| crystal | system | functional | remark | result |
|---|---|---|---|---|
| amorphous ternary oxide containing indium and gallium in a mole ratio of 2 to 1 | O atom (bonded to 2 In and 1 Ga; 2.08 Å from the defect) at interstitial H (charge -1; as a hydroxyl; nearest metals In at 2.8 Å, In at 2.8 Å, In at 3.0 Å, In at 3.0 Å and In at 3.2 Å) | LAK on r2SCAN geometries | such values missed their lab check; a learned potential made the glass; metals trap two of the electrons, and in HSE06 such forms are almost never as stable as charge +1; includes a lasting rearrangement of the glass | quadrupole coupling C_Q of ¹⁷O 2.67 MHz |
| amorphous ternary oxide containing indium and zinc in a mole ratio of 1 to 1 | O atom (bonded to 3 In and 1 Zn; 3.23 Å from the defect) at an O vacancy (charge 0; the missing O was bonded to 1 In and 3 Zn; nearest metals In at 1.9 Å, Zn at 2.0 Å, Zn at 2.3 Å, Zn at 2.4 Å and In at 2.9 Å) | LAK on r2SCAN geometries | such values missed their lab check; a learned potential made the glass; it may ionize in a larger cell | quadrupole coupling C_Q of ¹⁷O 3.74 MHz |
| a-InGaZnO$_4$ (low density, 5.24 g/cc) | O atom (neighbours Zn at 2.01 Å (which has 4 O), In at 2.09 Å (5 O), In at 2.14 Å (6 O), Zn at 2.16 Å (3 O); 2.92 Å from the defect) at an O vacancy with one H 2.8 Å away (charge -1; as H on metal; the missing O was bonded to 2 Ga and 2 Zn; the metals nearest to the vacant site are Ga at 1.5 Å, Ga at 1.6 Å, Zn at 2.5 Å, Zn at 2.8 Å and Ga at 3.6 Å) | LAK on r2SCAN geometries | such values missed their lab check; a learned potential made the glass; metals trap two of the electrons, and in HSE06 such forms are almost never as stable as charge +1 | quadrupole coupling C_Q of ¹⁷O 2.20 MHz; field-gradient asymmetry η 0.89 |
| amorphous ternary oxide containing indium and zinc in a mole ratio of 1 to 5 | O atom (bonded to 2 In and 2 Zn at 1.98 to 2.18 Å), pristine, quenched model 3 | r2SCAN with semicore states | such values missed their lab check; a learned potential made the glass | quadrupole coupling C_Q of ¹⁷O -1.07 MHz |
| a-InGaZnO (In:Ga:Zn = 1:3:6) | O atom (bonded to 2 Ga and 1 Zn; 2.96 Å from the defect) at interstitial H (charge -1; as H on metal; nearest metals Zn at 1.6 Å, Zn at 1.8 Å, Zn at 2.6 Å, Ga at 2.9 Å and Ga at 3.4 Å) | HSE06 on r2SCAN geometries | such values missed their lab check; a learned potential made the glass; usually not the lowest form at this charge; includes a lasting rearrangement of the glass; the sign means little, as η is near 1 | quadrupole coupling C_Q of ¹⁷O 4.13 MHz |
| amorphous ternary oxide containing gallium and zinc in a mole ratio of 1 to 5 | O atom (bonded to 4 Zn; 3.21 Å from the defect) at an O vacancy holding one H (charge -1; as H on metal; the missing O was bonded to 1 Ga and 2 Zn; nearest metals Ga at 1.5 Å, Zn at 1.5 Å, Zn at 1.9 Å, Zn at 3.1 Å and Zn at 3.2 Å) | DFT (r2SCAN) | such values missed their lab check; a learned potential made the glass; it may ionize in a larger cell; metals trap two of the electrons, and in HSE06 such forms are almost never as stable as charge +1 | quadrupole coupling C_Q of ¹⁷O 1.73 MHz; field-gradient asymmetry η 0.78 |
| amorphous In-Ga-Zn oxide (In:Ga:Zn = 3:2:1) | O atom (bonded to 2 Ga and 1 Zn; 3.59 Å from the defect) at an O vacancy (charge 0; the missing O was bonded to 2 In, 1 Ga and 1 Zn; nearest metals In at 1.7 Å, Ga at 1.8 Å, Zn at 2.2 Å, In at 2.4 Å and In at 3.4 Å) | DFT (r2SCAN) | such values missed their lab check; a learned potential made the glass | quadrupole coupling C_Q of ¹⁷O 5.51 MHz; field-gradient asymmetry η 0.12 |
| amorphous ternary oxide containing indium and zinc in a mole ratio of 2 to 1 | O atom (bonded to 2 In and 2 Zn; 3.42 Å from the defect) at interstitial H (charge +1; as a hydroxyl; nearest metals Zn at 2.4 Å, In at 2.8 Å, In at 2.8 Å, In at 2.9 Å and In at 3.2 Å) | DFT (r2SCAN) | such values missed their lab check; a learned potential made the glass | quadrupole coupling C_Q of ¹⁷O -2.05 MHz; field-gradient asymmetry η 0.82 |
| amorphous ternary oxide containing gallium and zinc in a mole ratio of 2 to 1 | O atom (bonded to 3 Ga; 3.71 Å from the defect) at interstitial H (charge -1; as H on metal; nearest metals Ga at 1.7 Å, Ga at 1.8 Å, Zn at 2.7 Å, Zn at 3.0 Å and Ga at 3.1 Å) | LAK on r2SCAN geometries | such values missed their lab check; a learned potential made the glass; usually not the lowest form at this charge | quadrupole coupling C_Q of ¹⁷O 4.84 MHz |
| amorphous ternary oxide containing indium and zinc in a mole ratio of 1 to 2 | O atom (of a hydroxyl; neighbours Zn at 1.92 Å (which has 4 O), Zn at 2.02 Å (4 O), In at 2.34 Å (6 O); H at 1.031 Å; 1.03 Å from the defect) at interstitial H (charge +1; as a hydroxyl; nearest metals Zn at 2.3 Å, Zn at 2.4 Å, Zn at 2.5 Å, In at 2.6 Å and Zn at 2.7 Å) | LAK on r2SCAN geometries | such values missed their lab check; a learned potential made the glass; includes a lasting rearrangement of the glass | quadrupole coupling C_Q of ¹⁷O -2.67 MHz; field-gradient asymmetry η 0.48 |
| a-InGaZnO (In:Ga:Zn = 1:4:1) | O atom (bonded to 3 Ga; 3.41 Å from the defect) at interstitial H (charge +1; as a hydroxyl; nearest metals Ga at 2.3 Å, Ga at 2.4 Å, Ga at 2.7 Å, Ga at 3.0 Å and Ga at 3.0 Å) | LAK on r2SCAN geometries | such values missed their lab check; a learned potential made the glass | quadrupole coupling C_Q of ¹⁷O 6.12 MHz |
| amorphous Ga-Zn oxide (Ga:Zn = 1:1) | O atom (bonded to 1 Ga and 2 Zn at 1.86 to 1.96 Å), defect-free, quenched sample 8 | LAK on r2SCAN geometries | such values missed their lab check; a learned potential made the glass | quadrupole coupling C_Q of ¹⁷O 4.84 MHz |